Crystal, Symmetry, Functional, Remark, Net magnetic moment [μB/atom]
PuIn2, "Cmmm, No. 65", TASK, not the ground state, 0.00